Simulation summary

formula & system & theory & remark & result \\
\hline
amorphous oxide with a metal composition of In:Ga:Zn = 5:1:6 & 14 O atoms (those within 4 Å of the defect) at an O vacancy holding one H (charge +1; as H on metal; the missing O was bonded to 2 In and 2 Zn; nearest metals Zn at 2.0 Å, In at 2.3 Å, Zn at 2.4 Å, In at 2.5 Å and Zn at 2.9 Å) & r2SCAN & not checked against measurements; a learned potential made the glass; without the cell's charged background, about 0.2 eV higher per unit of positive charge & mean O 1s ΔBE (initial state, same atoms, defective minus defect-free) 0.20 eV \\
amorphous ternary oxide containing indium and zinc in a mole ratio of 1 to 5 & 11 O atoms (those within 4 Å of the defect) at interstitial H (charge -1; as H on metal; nearest metals Zn at 1.6 Å, Zn at 1.7 Å, Zn at 2.7 Å, Zn at 2.8 Å and In at 2.8 Å) & r2SCAN & not checked against measurements; a learned potential made the glass; usually not the lowest form at this charge; without the cell's charged background, about 0.2 eV higher per unit of positive charge & mean O 1s ΔBE (initial state, same atoms, defective minus defect-free) -0.23 eV \\
amorphous oxide with a metal composition of In:Ga:Zn = 10:1:1 & 105 O atoms, quenched, defect-free, sample ID 3 & r2SCAN & not checked against measurements; a learned potential made the glass & mean initial-state O 1s core-level shift (CLS) of the 5 sites with 2 In and 1 Ga nearest neighbours, relative to the mean binding energy of all O sites -0.09 eV; mean initial-state O 1s core-level shift (CLS) of the 3 sites with 2 In and 1 Zn nearest neighbours, relative to the mean binding energy of all O sites -0.20 eV; initial-state contribution to the oxygen 1s binding-energy shift, averaged over the 20 atoms bonded to 3 In and referenced to the average of all oxygen atoms -0.17 eV; mean initial-state O 1s core-level shift (CLS) of the 18 sites with 3 In and 1 Ga nearest neighbours, relative to the mean binding energy of all O sites 0.05 eV; mean initial-state O 1s core-level shift (CLS) of the 18 sites with 3 In and 1 Zn nearest neighbours, relative to the mean binding energy of all O sites 0.04 eV; initial-state contribution to the oxygen 1s binding-energy shift, averaged over the 34 atoms bonded to 4 In and referenced to the average of all oxygen atoms 0.10 eV \\
InGaZnO$_4$ (amorphous, quench rate = 3 K/ps) & 14 O atoms (those within 4 Å of the defect) at an O vacancy holding one H (charge -1; as H on metal; the missing O was bonded to 2 In and 1 Ga; nearest metals Ga at 1.5 Å, In at 1.8 Å, In at 2.3 Å, Zn at 3.1 Å and Zn at 3.2 Å) & r2SCAN & not checked against measurements; a learned potential made the glass; it may ionize in a larger cell; metals trap two of the electrons, and in HSE06 such forms are almost never as stable as charge +1; without the cell's charged background, about 0.2 eV higher per unit of positive charge & mean O 1s ΔBE (initial state, same atoms, defective minus defect-free) -0.21 eV \\
amorphous In-Ga-Zn oxide (In:Ga:Zn = 1:4:1) & 12 O atoms (those within 4 Å of the defect) at an O vacancy (charge +2; the missing O was bonded to 1 In and 2 Ga; nearest metals Ga at 2.1 Å, Ga at 2.3 Å, Ga at 2.5 Å, In at 2.9 Å and Ga at 2.9 Å) & r2SCAN & not checked against measurements; a learned potential made the glass; without the cell's charged background, about 0.2 eV higher per unit of positive charge & mean O 1s ΔBE (initial state, same atoms, defective minus defect-free) 0.27 eV \\
amorphous oxide with a metal composition of In:Ga:Zn = 4:2:3 & 96 O atoms, quenched, defect-free, sample ID 6 & r2SCAN & not checked against measurements; a learned potential made the glass & initial-state contribution to the oxygen 1s binding-energy shift, averaged over the 3 atoms bonded to 4 In and referenced to the average of all oxygen atoms -0.23 eV; mean initial-state O 1s core-level shift (CLS) of the 4 sites with 1 In and 2 Ga nearest neighbours, relative to the mean binding energy of all O sites 0.03 eV; avg. O 1s ΔBE vs. overall mean (initial state, 14 sites bonded to 1 In + 1 Ga + 1 Zn) -0.03 eV; avg. O 1s ΔBE vs. overall mean (initial state, 5 sites bonded to 1 In + 1 Ga + 2 Zn) 0.02 eV; mean initial-state O 1s core-level shift (CLS) of the 7 sites with 1 In and 3 Zn nearest neighbours, relative to the mean binding energy of all O sites -0.06 eV \\
amorphous In-Ga-Zn oxide (In:Ga:Zn = 1:1:2) & 11 O atoms (those within 4 Å of the defect) at an O vacancy (charge +2; the missing O was bonded to 1 Ga and 2 Zn; nearest metals Zn at 1.9 Å, Zn at 2.1 Å, Ga at 2.6 Å, Ga at 3.1 Å and Zn at 3.2 Å) & r2SCAN & not checked against measurements; a learned potential made the glass; without the cell's charged background, about 0.2 eV higher per unit of positive charge & mean O 1s ΔBE (initial state, same atoms, defective minus defect-free) 0.28 eV \\
amorphous In-Ga-Zn oxide (In:Ga:Zn = 2:1:1) & 13 O atoms (those within 4 Å of the defect) at interstitial H (charge -1; as H on metal; nearest metals Zn at 1.7 Å, Zn at 1.8 Å, In at 2.1 Å, In at 3.1 Å and In at 3.3 Å) & r2SCAN & not checked against measurements; a learned potential made the glass; usually not the lowest form at this charge; without the cell's charged background, about 0.2 eV higher per unit of positive charge & mean O 1s ΔBE (initial state, same atoms, defective minus defect-free) -0.09 eV \\
amorphous In-Ga-Zn oxide (In:Ga:Zn = 1:2:1) & 12 O atoms (those within 4 Å of the defect) at an O vacancy (charge +2; the missing O was bonded to 2 Ga and 1 Zn; nearest metals Zn at 2.2 Å, Ga at 2.3 Å, Ga at 2.3 Å, Ga at 3.0 Å and Ga at 3.2 Å) & r2SCAN & not checked against measurements; a learned potential made the glass; without the cell's charged background, about 0.2 eV higher per unit of positive charge & mean O 1s ΔBE (initial state, same atoms, defective minus defect-free) 0.35 eV \\
bilayer of a-SiO$_2$ on top of a-InGaZnO$_4$ & model's 5 O atoms bonded to one Ga, one Si and one Zn in the amorphous SiO2 in a stack & PBEsol on HSE06 geometries & atoms' shifts narrowly missed their lab check; one small model of the interface; includes this model's interface dipole & ⟨ΔE$_B$⟩ of O 1s (initial state, zero at the mean line inside the amorphous InGaZnO$_4$) 0.06 eV; min ΔE$_B$(O 1s, initial state) relative to the amorphous InGaZnO$_4$ interior mean -0.38 eV; maximum initial-state O 1s XPS chemical shift, measured from the mean peak position inside the amorphous InGaZnO$_4$ 0.70 eV \\
amorphous oxide with a metal composition of In:Ga:Zn = 3:1:2 & 11 O atoms (those within 4 Å of the defect) at an O vacancy holding one H (charge -1; as H on metal; the missing O was bonded to 2 In, 1 Ga and 1 Zn; nearest metals Zn at 1.9 Å, Ga at 2.0 Å, In at 2.1 Å, In at 2.4 Å and Ga at 3.4 Å) & r2SCAN & not checked against measurements; a learned potential made the glass; it may ionize in a larger cell; metals trap two of the electrons, and in HSE06 such forms are almost never as stable as charge +1; without the cell's charged background, about 0.2 eV higher per unit of positive charge & mean O 1s ΔBE (initial state, same atoms, defective minus defect-free) 0.12 eV \\
amorphous oxide with a metal composition of In:Ga:Zn = 1:3:2 & 11 non-hydroxyl O atoms (those within 4 Å of the defect) at interstitial H (charge -1; as a hydroxyl; nearest metals Ga at 2.4 Å, Zn at 2.5 Å, In at 3.1 Å, Ga at 3.4 Å and Zn at 3.7 Å) & r2SCAN & not checked against measurements; a learned potential made the glass; it may ionize in a larger cell; metals trap two of the electrons, and in HSE06 such forms are almost never as stable as charge +1; without the cell's charged background, about 0.2 eV higher per unit of positive charge & mean O 1s ΔBE (initial state, same atoms, defective minus defect-free) -0.03 eV \\
MIM structure with a monoclinic HfO$_2$(010) dielectric, TiN(001) electrodes and 7.5 × 10¹⁴ cm⁻² of excess O & model's 46 O atoms bonded to three Hf in the monoclinic HfO2(010) in a stack & PBEsol on r2SCAN geometries & atoms' shifts narrowly missed their lab check; one small model of the interface; the shift's zero is unsure by a few tenths of an eV & initial-state ⟨ΔBE⟩ of O 1s vs. the monoclinic HfO$_2$(010) average at 3–5.5 Å from the metal -0.21 eV; lowest initial-state O 1s XPS chemical shift, referenced to the average peak position in monoclinic HfO$_2$(010) between 3 and 5.5 Å from the metal -0.32 eV; highest O 1s binding-energy shift in the initial-state approximation, referenced to the average 3–5.5 Å from the metal in monoclinic HfO$_2$(010) 0.00 eV \\
amorphous oxide with a metal composition of In:Ga:Zn = 4:1:1 & 13 O atoms (those within 4 Å of the defect) at interstitial H (charge -1; as H on metal; nearest metals In at 1.7 Å, In at 2.1 Å, In at 3.1 Å, Ga at 3.2 Å and Ga at 3.4 Å) & r2SCAN & not checked against measurements; a learned potential made the glass; usually not the lowest form at this charge; without the cell's charged background, about 0.2 eV higher per unit of positive charge & mean O 1s ΔBE (initial state, same atoms, defective minus defect-free) -0.16 eV \\
amorphous In-Ga-Zn oxide (In:Ga:Zn = 1:1:4) & 12 O atoms (those within 4 Å of the defect) at an O vacancy (charge +2; the missing O was bonded to 2 In, 1 Ga and 1 Zn; nearest metals In at 1.9 Å, Zn at 2.0 Å, Ga at 2.4 Å, In at 2.6 Å and Zn at 3.2 Å) & r2SCAN & not checked against measurements; a learned potential made the glass; without the cell's charged background, about 0.2 eV higher per unit of positive charge & mean O 1s ΔBE (initial state, same atoms, defective minus defect-free) -0.06 eV \\
amorphous In-Ga-Zn oxide (In:Ga:Zn = 2:2:1) & 11 O atoms (those within 4 Å of the defect) at interstitial H (charge -1; as H on metal; nearest metals In at 1.7 Å, Ga at 2.5 Å, Ga at 2.6 Å, Zn at 3.2 Å and Ga at 3.3 Å) & r2SCAN & not checked against measurements; a learned potential made the glass; usually not the lowest form at this charge; includes a lasting rearrangement of the glass; without the cell's charged background, about 0.2 eV higher per unit of positive charge & mean O 1s ΔBE (initial state, same atoms, defective minus defect-free) -0.10 eV \\
amorphous ternary oxide containing indium and gallium in a mole ratio of 1 to 2 & 13 O atoms (those within 4 Å of the defect) at an O vacancy (charge 0; the missing O was bonded to 2 In and 2 Ga; nearest metals Ga at 1.5 Å, In at 1.9 Å, In at 2.3 Å, Ga at 2.5 Å and Ga at 3.4 Å) & r2SCAN & not checked against measurements; a learned potential made the glass & mean O 1s ΔBE (initial state, same atoms, defective minus defect-free) 0.04 eV \\
amorphous In-Ga-Zn oxide (In:Ga:Zn = 2:1:2) & 17 non-hydroxyl O atoms (those within 4 Å of the defect) at an O vacancy holding two H (charge +2; as one H on metal and a hydroxyl; the missing O was bonded to 2 In, 1 Ga and 1 Zn; nearest metals Zn at 1.9 Å, In at 2.2 Å, Ga at 2.4 Å, In at 2.6 Å and Zn at 3.2 Å) & r2SCAN & not checked against measurements; a learned potential made the glass; without the cell's charged background, about 0.2 eV higher per unit of positive charge & mean O 1s ΔBE (initial state, same atoms, defective minus defect-free) 0.16 eV \\